{"formula": "clean (001) surface of C54-TiSi₂", "case": "reaction Ru(tmm)(CO)3 → Ru(tmm)(CO)2* + CO* (Ru(tmm)(CO)3 = tricarbonyl(trimethylenemethane)ruthenium) at a full inhibitor layer of aniline (bound by aniline → C6H6N* + H*; 4.5 per nm²), less one molecule per cell,, 1.57 nm² cell, gas at 10 Pa", "xc": "transition-state theory on r2SCAN+rVV10", "remark": "not checked against measurements; a spectator ligand has slipped on or left its metal; from a constrained structure, not a true saddle; other bonds change too; the inhibitors move aside, over an unknown barrier; the product can fall back, so it assumes a further step that takes 1 s; the slab has a lower form; the top may be a constrained point on the way into the layer; with estimated vibrations", "log10 of the net rate per site in s⁻¹ at 150 °C, for this reaction in the absence of competing ones": -19.5, "log10 of the net rate per site in s⁻¹ at 250 °C, for this reaction in the absence of competing ones": -18.7, "log10 of the net rate per site in s⁻¹ at 350 °C, for this reaction in the absence of competing ones": -18.2}
{"formula": "W (110), bare", "case": "reaction Hf(OiPr)4 → Hf(OiPr)3* + OiPr* (Hf(OiPr)4 = tetraisopropoxohafnium) at a full inhibitor layer of (dimethylamino)trimethylsilane (bound by SiMe3(NMe2) → SiC5H14N* + ½ H2; 2.0 per nm²), 1.48 nm² cell, gas at 10 Pa", "xc": "transition-state theory on r2SCAN+rVV10", "remark": "not checked against measurements; a product has no bond to the surface, and might desorb; the inhibitors move aside, over an unknown barrier; the product can fall back, so it assumes a further step that takes 1 s; with estimated vibrations", "log10 of the net rate per site in s⁻¹ at 150 °C, for this reaction in the absence of competing ones": -32.3, "log10 of the net rate per site in s⁻¹ at 250 °C, for this reaction in the absence of competing ones": -29.7, "log10 of the net rate per site in s⁻¹ at 350 °C, for this reaction in the absence of competing ones": -27.9}
{"formula": "methylated amorphous SiO₂ as a model for SiOCH, with 2.8 Si–CH₃ nm⁻² and 1.4 OH nm⁻²", "case": "reaction O-[C3H9Si]* + Ru(EtCp)2 → O-Ru(EtCp)* + [C3H9Si]EtCp (Ru(EtCp)2 = bis(ethylcyclopentadienyl)ruthenium) at a full inhibitor layer of (dimethylamino)trimethylsilane (bound by SiMe3(NMe2) + H* → SiC3H9* + C2H7N; 0.7 per nm²), 1.45 nm² cell, gas at 10 Pa", "xc": "transition-state theory on r2SCAN+rVV10", "remark": "not checked against measurements; a higher saddle may lie on the way; from a constrained structure, not a true saddle; one patch of a glass that a learned potential made; the slab may have a lower form; with estimated vibrations", "log10 of the net rate per site in s⁻¹ at 150 °C, for this reaction in the absence of competing ones": -38.6, "log10 of the net rate per site in s⁻¹ at 250 °C, for this reaction in the absence of competing ones": -31.1, "log10 of the net rate per site in s⁻¹ at 350 °C, for this reaction in the absence of competing ones": -26.2}
{"formula": "TiN(111), with a full layer of O in the places of the next N, and H on one O in three, carrying the product of O-H* + RuCp2 → O-Ru(C5H5)* + CpH", "case": "reaction Ru(C5H5)* + H2 → RuH(C5H5)* + H* (with that H on an atom that held the fragment), 0.93 nm² cell, gas at 10 Pa", "xc": "transition-state theory on optB88-vdW//r2SCAN+rVV10", "remark": "not checked against measurements; the product can fall back, so it assumes a further step that takes 1 s", "log10 of the net rate per site in s⁻¹ at 150 °C, for this reaction in the absence of competing ones": -18.1, "log10 of the net rate per site in s⁻¹ at 250 °C, for this reaction in the absence of competing ones": -16.7, "log10 of the net rate per site in s⁻¹ at 350 °C, for this reaction in the absence of competing ones": -15.8, "log10 of the net rate per site in s⁻¹ at 450 °C, for this reaction in the absence of competing ones": -15.1}
{"formula": "Cu (111), bare", "case": "reaction Ru(EtCp)2 → Ru(EtCp)* + EtCp* (Ru(EtCp)2 = bis(ethylcyclopentadienyl)ruthenium) at a full inhibitor layer of CF3COOH (bound by CF3COOH → C2O2F3* + ½ H2; 6.1 per nm²), less one molecule per cell,, 1.48 nm² cell, gas at 10 Pa", "xc": "transition-state theory on optB88-vdW//r2SCAN+rVV10", "remark": "not checked against measurements; a surface atom is drawn up, over an unknown barrier; from a constrained structure, not a true saddle; the adsorbed precursor is ionized, so this holds only at about one per cell; the final products' energy is unknown; the inhibitors move aside, over an unknown barrier; with estimated vibrations", "log10 of the net rate per site in s⁻¹ at 150 °C, for this reaction in the absence of competing ones": -32.8, "log10 of the net rate per site in s⁻¹ at 250 °C, for this reaction in the absence of competing ones": -25.6, "log10 of the net rate per site in s⁻¹ at 350 °C, for this reaction in the absence of competing ones": -21.5}
{"formula": "amorphous Si3N4 with 4.3 NH2 and 4.3 NH per nm², carrying the product of N-H* + Ru(C6H6)(chd) → N-Ru(C6H6)(chd·H)*", "case": "reaction Ru(C6H6)(chd·H)* + H2 → RuH(C6H6)* + chd·H2, 1.16 nm² cell, gas at 10 Pa", "xc": "transition-state theory on ωB97M-V//r2SCAN+rVV10", "remark": "not checked against measurements; a lower path may exist; a spin crossing wasn't calculated; its edge-sharing tetrahedra may be unusually reactive; one patch of a glass that a learned potential made; other bonds change too; the precursor's own reaction is doubtful; the product can fall back, so it assumes a further step that takes 1 s; the slab has a lower form; with estimated vibrations", "log10 of the net rate per site in s⁻¹ at 150 °C, for this reaction in the absence of competing ones": -4.8, "log10 of the net rate per site in s⁻¹ at 250 °C, for this reaction in the absence of competing ones": -5.9, "log10 of the net rate per site in s⁻¹ at 350 °C, for this reaction in the absence of competing ones": -5.1, "log10 of the net rate per site in s⁻¹ at 450 °C, for this reaction in the absence of competing ones": -3.4}
{"formula": "Ru (0001), bare", "case": "reaction HfCp2Cl2 → C10H9Cl2Hf* + H* (by C-H scission; HfCp2Cl2 = dichlorobis(cyclopentadienyl)hafnium) at a full inhibitor layer of (dimethylamino)trimethylsilane (bound by SiMe3(NMe2) → SiC5H14N* + ½ H2; 1.9 per nm²), 1.57 nm² cell, gas at 10 Pa", "xc": "transition-state theory on rev-vdW-DF2//r2SCAN+rVV10", "remark": "not checked against measurements; an unconfirmed saddle; assumes that the H is carried off; the inhibitors move aside, over an unknown barrier; with estimated vibrations", "log10 of the net rate per site in s⁻¹ at 150 °C, for this reaction in the absence of competing ones": 1.3, "log10 of the net rate per site in s⁻¹ at 250 °C, for this reaction in the absence of competing ones": 0.7, "log10 of the net rate per site in s⁻¹ at 350 °C, for this reaction in the absence of competing ones": 0.3}
{"formula": "amorphous MoO3 with 4.1 OH per nm² (a model of molybdenum's native oxide)", "case": "reaction Ru(tmm)(CO)3 → Ru(tmm)(CO)2* + CO (Ru(tmm)(CO)3 = tricarbonyl(trimethylenemethane)ruthenium) at a full inhibitor layer of (dimethylamino)trimethylsilane (bound by SiMe3(NMe2) + H* → SiC3H9* + C2H7N; 2.7 per nm²), less one molecule per cell,, 1.46 nm² cell, gas at 10 Pa", "xc": "transition-state theory on HSE06-D3(BJ)//r2SCAN+rVV10", "remark": "not checked against measurements; a structure isn't fully relaxed; from a constrained structure, not a true saddle; one patch of a glass that a learned potential made; with estimated vibrations", "log10 of the net rate per site in s⁻¹ at 150 °C, for this reaction in the absence of competing ones": -16.3, "log10 of the net rate per site in s⁻¹ at 250 °C, for this reaction in the absence of competing ones": -13.3, "log10 of the net rate per site in s⁻¹ at 350 °C, for this reaction in the absence of competing ones": -11.1}
{"formula": "Cu native-oxide surrogate, Cu₂O(100) with 5.6 bridging OH per square nanometer", "case": "reaction C2H3O2* + H2O → AcOH + OH* at a full inhibitor layer of acetic acid (bound by AcOH + OH* → C2H3O2* + H2O; 5.6 per nm²), 1.43 nm² cell, gas at 10 Pa", "xc": "transition-state theory on HSE06-D3(BJ)//r2SCAN+rVV10", "remark": "r2SCAN+rVV10 missed its lab check on layers' densities and losses; the reference surface relaxed to a lower form; the top comes before the co-reactant splits", "log10 of the net rate per site in s⁻¹ at 150 °C, for this reaction in the absence of competing ones": -5.6, "log10 of the net rate per site in s⁻¹ at 250 °C, for this reaction in the absence of competing ones": -4.5, "log10 of the net rate per site in s⁻¹ at 350 °C, for this reaction in the absence of competing ones": -3.7, "log10 of the net rate per site in s⁻¹ at 450 °C, for this reaction in the absence of competing ones": -3.2}
{"formula": "Mo (110), bare", "case": "reaction MoCl5 → MoCl4* + Cl* at a full inhibitor layer of butylamine (bound by BuNH2 → C4H10N* + ½ H2; 5.9 per nm²), less one molecule per cell,, 1.54 nm² cell, gas at 10 Pa", "xc": "transition-state theory on optB88-vdW//r2SCAN+rVV10", "remark": "not checked against measurements; from a constrained structure, not a true saddle; other bonds change too; the adsorbed precursor is ionized, so this holds only at about one per cell; the rate leaves out the wait in a deeper state, so may be far too fast; the top may be a constrained point on the way into the layer; with estimated vibrations", "log10 of the net rate per site in s⁻¹ at 250 °C, for this reaction in the absence of competing ones": 4.0, "log10 of the net rate per site in s⁻¹ at 400 °C, for this reaction in the absence of competing ones": 4.1, "log10 of the net rate per site in s⁻¹ at 550 °C, for this reaction in the absence of competing ones": 4.0}
{"formula": "a-Al₂O₃ (7.2 OH/nm²)", "case": "reaction O-H* + Ru(EtCp)2 → O-Ru(EtCp)* + EtCpH (Ru(EtCp)2 = bis(ethylcyclopentadienyl)ruthenium) at a full inhibitor layer of butylphosphonic acid (bound by BuPO3H2 + OH* → PC4H10O3* + H2O; 5.4 per nm²), 1.11 nm² cell, gas at 10 Pa", "xc": "transition-state theory on HSE06-D3(BJ)//r2SCAN+rVV10", "remark": "not checked against measurements; from a constrained structure, not a true saddle; one patch of a glass that a learned potential made; the final products' energy is unknown; the reference layer relaxed to a lower form; the slab has a lower form; with estimated vibrations", "log10 of the net rate per site in s⁻¹ at 150 °C, for this reaction in the absence of competing ones": -147.6, "log10 of the net rate per site in s⁻¹ at 250 °C, for this reaction in the absence of competing ones": -119.9, "log10 of the net rate per site in s⁻¹ at 350 °C, for this reaction in the absence of competing ones": -101.0}
{"formula": "a-InGaZnO₄ (6.9 OH/nm²)", "case": "reaction [C4H9S]* + Hf(NMe2)4 → NMe2* + [C4H9S]Hf(NMe2)3 (Hf(NMe2)4 = tetrakis(dimethylamido)hafnium) at a full inhibitor layer of butanethiol (bound by BuSH + OH* → C4H9S* + H2O; 5.2 per nm²), 1.16 nm² cell, gas at 10 Pa", "xc": "transition-state theory on rev-vdW-DF2//r2SCAN+rVV10", "remark": "not checked against measurements; a higher saddle may lie on the way; from a constrained structure, not a true saddle; one patch of a glass that a learned potential made; the separated products may be too high; the slab has a lower form; with estimated vibrations", "log10 of the net rate per site in s⁻¹ at 150 °C, for this reaction in the absence of competing ones": -28.6, "log10 of the net rate per site in s⁻¹ at 250 °C, for this reaction in the absence of competing ones": -24.2, "log10 of the net rate per site in s⁻¹ at 350 °C, for this reaction in the absence of competing ones": -21.2}
{"formula": "a-HfO₂ (6.7 OH/nm²)", "case": "reaction O-H* + Hf(NMe2)4 → O-Hf(NMe2)3* + HNMe2 (Hf(NMe2)4 = tetrakis(dimethylamido)hafnium) at a full inhibitor layer of methanethiol (bound by MeSH + OH* → CH3S* + H2O; 3.3 per nm²), 1.19 nm² cell, gas at 10 Pa", "xc": "transition-state theory on r2SCAN+rVV10", "remark": "not checked against measurements; from a constrained structure, not a true saddle; one patch of a glass that a learned potential made; with estimated vibrations", "log10 of the net rate per site in s⁻¹ at 150 °C, for this reaction in the absence of competing ones": 4.1, "log10 of the net rate per site in s⁻¹ at 250 °C, for this reaction in the absence of competing ones": 4.1, "log10 of the net rate per site in s⁻¹ at 350 °C, for this reaction in the absence of competing ones": 3.8}
{"formula": "amorphous Si2N2O with 1.7 NH2, 3.4 OH and 3.4 NH per nm²", "case": "reaction O-H* + MoO2Cl2 → O-MoO2Cl* + HCl at a full inhibitor layer of (dimethylamino)trimethylsilane (bound by SiMe3(NMe2) + H* → SiC3H9* + C2H7N; 2.5 per nm²), 1.18 nm² cell, gas at 10 Pa", "xc": "transition-state theory on r2SCAN+rVV10", "remark": "not checked against measurements; its edge-sharing tetrahedra may be unusually reactive; one patch of a glass that a learned potential made; the slab has a lower form; with estimated vibrations", "log10 of the net rate per site in s⁻¹ at 250 °C, for this reaction in the absence of competing ones": -9.5, "log10 of the net rate per site in s⁻¹ at 400 °C, for this reaction in the absence of competing ones": -7.7, "log10 of the net rate per site in s⁻¹ at 550 °C, for this reaction in the absence of competing ones": -6.5}
{"formula": "AlN(0001), with NH2 on three in four of the top Al atoms and NH3 on the rest, carrying the product of N-H* + RuO4 → N-RuO3(OH)*", "case": "reaction RuO3(OH)* + H2 → RuHO2(OH)2*, 1.00 nm² cell, gas at 10 Pa", "xc": "transition-state theory on r2SCAN+rVV10", "remark": "not checked against measurements; other bonds change too; the polar slab has an unscreened field; the product can fall back, so it assumes a further step that takes 1 s; the reference surface relaxed to a lower form; the surface rearranged as it relaxed; with estimated vibrations", "log10 of the net rate per site in s⁻¹ at 150 °C, for this reaction in the absence of competing ones": -20.7, "log10 of the net rate per site in s⁻¹ at 250 °C, for this reaction in the absence of competing ones": -17.1, "log10 of the net rate per site in s⁻¹ at 350 °C, for this reaction in the absence of competing ones": -15.9, "log10 of the net rate per site in s⁻¹ at 450 °C, for this reaction in the absence of competing ones": -15.2}
{"formula": "Si(100)-(2×1), with one H on each dimer atom", "case": "reaction Si-H* + MoO2Cl2 → Si-Cl* + MoHO2Cl at a full inhibitor layer of butylphosphonic acid (bound by BuPO3H2 + H* → PC4H10O3* + H2; 5.1 per nm²), 1.18 nm² cell, gas at 10 Pa", "xc": "transition-state theory on HSE06-D3(BJ)//r2SCAN+rVV10", "remark": "not checked against measurements; a higher saddle may lie on the way; from a constrained structure, not a true saddle; the true top may be higher; with estimated vibrations", "log10 of the net rate per site in s⁻¹ at 250 °C, for this reaction in the absence of competing ones": -17.9, "log10 of the net rate per site in s⁻¹ at 400 °C, for this reaction in the absence of competing ones": -14.0, "log10 of the net rate per site in s⁻¹ at 550 °C, for this reaction in the absence of competing ones": -11.5}